Simulation summary

RPBE on r²SCAN geometries gives vacancy-assisted Cd migration in molybdenum disilicide [I4/mmm, #139] (on Si's site, paired with a vacancy of Si, rich limits set by the pure elements or spontaneous vacancies, ignoring other compounds) (remark: the same calculation in r2SCAN missed its lab check; may not be converged with the cell's size; diffusion in real samples may be far faster) an activation energy of diffusion with equilibrium vacancies (Mo-rich) of 2.24 eV and an activation energy of diffusion with equilibrium vacancies (Si-rich) of 2.93 eV.

r2SCAN meta-GGA predicts that a free-standing 0.72 nm thick (100) film of Ta2Si [I4/mcm] (7 atomic layers, both faces Si-terminated, 300 K, current along [010]) (remark: not checked against measurements) has a ballistic conductance per width (Fermi level shifted by -0.2 eV) of 3.63 G₀/nm, a ballistic conductance per width (Fermi level shifted by -0.1 eV) of 4.24 G₀/nm, a ballistic conductance per width (Fermi level shifted by +0.1 eV) of 4.00 G₀/nm and a ballistic conductance per width (Fermi level shifted by +0.2 eV) of 3.70 G₀/nm.

DFT (PBEsol) predicts that tungsten atoms randomly occupying aluminum lattice sites in nickel monoaluminide [Pm-3m, #221] (11.8 per 100 lattice sites, or 24% of the Al sites) has a shortest distance from W to the nearest W of 2.50 Å, a shortest distance from W to the nearest Al of 2.77 Å, a shortest distance from W to the nearest Ni of 2.33 Å, a shortest distance from Al to the nearest Al of 2.72 Å, a shortest distance from Al to the nearest Ni of 2.30 Å and a shortest distance from Ni to the nearest Ni of 2.55 Å.

r2SCAN meta-GGA gives an In atom (bonded to 5 O; 3.14 Å from the defect) at an O vacancy with one H 3.7 Å away (charge -1; as H on metal; the missing O was bonded to 1 In, 1 Ga and 1 Zn; the metals nearest to the vacant site are In at 2.2 Å, In at 2.6 Å, Ga at 3.3 Å, Zn at 3.6 Å and Ga at 3.8 Å) in amorphous In-Ga-Zn oxide (In:Ga:Zn = 2:1:1) (remark: not checked against measurements; a learned potential made the glass; it may ionize in a larger cell; metals trap two of the electrons, and in HSE06 such forms are almost never as stable as charge +1; includes a lasting rearrangement of the glass; without the cell's charged background, about 0.2 eV higher per unit of positive charge; with the core hole its sign may differ) an initial-state In 1s binding-energy shift (relative to its element's mean in the defect-free film) of -0.12 eV and an initial-state In 1s binding-energy shift (relative to the same atom without the defect) of 0.02 eV.

B2GP-PLYP-D3(BJ)//ωB97X-D3(BJ) gives the gas-phase dissociative ionization e⁻ + PdMe2(PMe3) → PdMe2 + PMe3⁺ + 2 e⁻ (remark: not checked against measurements) a thermochemical threshold energy at 0 K of 9.10 eV.

HSE06 ΔSCF on r²SCAN+rVV10 geometries gives a C atom (bonded to 3 H and C; one of 3 alike) of intact adsorbed GaEt3 on bare (10-10) face of AlN (coverage 1.08 per nm²) (remark: its lab check passed, but had no case like this; at best metastable, as a reacted form is lower) a core-level C 1s binding energy (from the vacuum level of the adsorbate-free surface, calibrated to one measured line) of 290.14 eV.

r2SCAN meta-GGA gives a W dopant on an Al site in Ru2Al3 [I4/mmm, #139] (the lowest of the inequivalent sites) a Bader charge of W of 0.81 e, a magnetic moment of W of 0 μB, a relaxation volume of 3.0 Å³, a shortest W-Ru distance of 2.64 Å and a shortest W-Al distance of 2.84 Å.

one-shot HSE06 on r²SCAN+rVV10 orbitals and geometries predicts that a free-standing (110) slab of tetragonal (P42/nmc) Hf0.5Zr0.5O2 with 12 cation layers (indexed on a 3.6 × 3.6 × 5.2 Å cell, Hf and Zr in alternate planes, bare) (remark: this method missed its lab check; it may have no barrier to the lower form; only metastable; the k-mesh can miss a band edge) has an ionisation energy (from the bulk band edge, mean of both faces) of 8.66 eV.

HSE06 on r²SCAN geometries predicts that an O atom (bonded to 2 In and 1 Ga; 3.24 Å from the defect) at an O vacancy (charge 0; the missing O was bonded to 2 In and 1 Ga; nearest metals In at 1.7 Å, Ga at 1.8 Å, In at 2.6 Å, Zn at 3.7 Å and Ga at 3.8 Å) in a-In–Ga–Zn–O with cation ratio In:Ga:Zn = 10:1:1 (remark: such values missed their lab check; a learned potential made the glass) has a quadrupole coupling C_Q of ¹⁷O of -4.70 MHz.

ωB97X-D3(BJ) gives the transition state of the gas-phase ligand exchange PtH2(CH3)Cp + AlH3 → PtH3Cp + AlH2(CH3) (singlet path, step 1 of 2) a Al-C distance (bond that the reaction forms) of 2.42 Å and a Al-C Mayer bond order (bond that the reaction forms) of 0.29.

DD-r²SCAN predicts that Ge on Si's site next to interstitial Na in α-quartz SiO2 [P3221] (net spin 0 μB at charge +1 and 1 μB at charge 0, in a metastable form at charge +1) (remark: one charge is never the lowest (negative U)) has a transition level above valence band (+1/0) of 7.58 eV and a transition level below conduction band (+1/0) of 3.00 eV.

r²SCAN+rVV10//rev-vdW-DF2 predicts that the SiH2Cl2* → SiHCl2* + H* step on IrSi(011) with Si termination, axes b < a < c, and 10.2 F per nm² preadsorbed (1.57 nm² cell) (remark: the same calculation in rev-vdW-DF2 missed its lab check on clean surfaces' barriers; the layer has a lower arrangement that the search missed; the surface itself rearranges; counts from the reactant's rearranged layer; the search may have missed a lower arrangement of the layer; may include a further rebuilding of the surface; it binds differently on the clean surface) has an energy of the transition state less that on the clean surface, both relative to the gas of 0.72 eV.

r2SCAN meta-GGA predicts that Sb-site-doped GaSb (F-43m) with 5.5×10²⁰ S atoms per cm³ (3.12% of that sublattice) (periodic array of neutral dopants, at the undoped r2SCAN+rVV10 lattice, no spin-orbit coupling) (remark: not checked against measurements) has a shift on doping of the lowest level into which the conduction band edge splits of -0.397 eV, a spectral weight of the lowest level into which the conduction band edge splits of 51 %, a shift on doping of the second-lowest level into which the conduction band edge splits of 0.097 eV and a spectral weight of the second-lowest level into which the conduction band edge splits of 43 %.

RPBE//r²SCAN+rVV10 predicts that the reaction Si-H* + Zr(NEtMe)4 → Si-NEtMe* + ZrH(NEtMe)3 (ligand's swap with surface hydrogen) on Si(100)-(2×1), with one H on each dimer atom (1.18 nm² cell) (remark: not checked against measurements) has an adsorption energy before reaction (negative if bound) of 0.65 eV, a reaction energy (from the separated reactants to the separated products) of 0.80 eV, a reaction energy (from the separated reactants to the adsorbed products, before desorption) of 1.94 eV and a desorption energy of the gaseous product of -1.15 eV.

PBEsol on HSE06 geometries predicts that the complex formed by an interstitial Cu atom and a Sn dopant on a Hf site in monoclinic hafnia [P2_1/c, #14] (charge +2, spin 1/2, about C1 symmetry, nucleus: Sn with 7 O at 2.03 to 2.37 Å and 1 Cu at 2.53 Å, part of the defect, 2.53 Å from the atom with the most spin) (remark: the isotropic part lacks core polarization) has an isotropic ¹¹⁹Sn hyperfine coupling a of 35.5 MHz and an axial ¹¹⁹Sn hyperfine coupling b (A∥ = a + 2b) of -1.06 MHz.

r²SCAN+rVV10 on rev-vdW-DF2 geometries gives an ordered monolayer of the amine C4H11N (R-NH2 → RNH2*, R = butyl) on clean Cu(110) (5.58 molecules per nm², 1 per cell) (remark: not checked against measurements) a work function of the uncoated surface of 4.55 eV.